Calculated properties

MgLa2SiO6 (No. 148) | SevenNet-l3i5 (machine-learned potential) (remark: without LO-TO splitting) | top zone-centre optical mode 737 cm-1
Ba3Sr3As2PBr3 (No. 8), biaxially strained by +3.6% in the (010) plane, cell otherwise fixed | PBEsol (remark: without LO-TO splitting) | top zone-centre optical mode 204 cm-1
Ti3In (I4/mmm), +1% uniaxial strain along [001] | PBEsol (remark: without LO-TO splitting) | top zone-centre optical mode 266 cm-1
InAl6P7 (No. 44) | MACE-MPA-0 (machine-learned potential) (remark: without LO-TO splitting) | top zone-centre optical mode 449 cm-1
ScAlTa2O8 (No. 44) | MACE-MPA-0 (machine-learned potential) (remark: without LO-TO splitting) | top zone-centre optical mode 826 cm-1
Hg3CdSe2Te2 (No. 160) | Stillinger-Weber (force field) (remark: without LO-TO splitting) | top zone-centre optical mode 239 cm-1
LaAl2Ge2 (No. 164) | SevenNet-0 (machine-learned potential) (remark: without LO-TO splitting) | top zone-centre optical mode 248 cm-1
In4AlPAs4 (No. 44), at a pressure of 4.5 GPa | CHGNet 0.3.0 (machine-learned potential) (remark: without LO-TO splitting) | top zone-centre optical mode 300 cm-1
FrBr2 (No. 12) | PBEsol (remark: without LO-TO splitting) | top zone-centre optical mode 220 cm-1
HfRuFe4 (No. 216) | r2SCAN (remark: without LO-TO splitting) | top zone-centre optical mode 410 cm-1
LuScCu2O4 (No. 164) | r2SCAN (remark: without LO-TO splitting) | top zone-centre optical mode 744 cm-1
In3AlAs3Sb (No. 25), at a pressure of 0.5 GPa | r2SCAN (remark: without LO-TO splitting) | top zone-centre optical mode 339 cm-1
BaSr3S4 (P4/mmm) | PBEsol (remark: without LO-TO splitting) | top zone-centre optical mode 252 cm-1
In3Al2AsSb4 (R3m), at 1 GPa | r2SCAN (remark: without LO-TO splitting) | top zone-centre optical mode 356 cm-1
GaB4As3PSb (No. 1), under uniaxial strain of -1.6% in the [100] direction | r2SCAN (remark: without LO-TO splitting) | top zone-centre optical mode 699 cm-1
RuCoNiAl3 (No. 99), biaxially strained by -1% in the (110) plane | MACE-MPA-0 (machine-learned potential) (remark: without LO-TO splitting) | top zone-centre optical mode 358 cm-1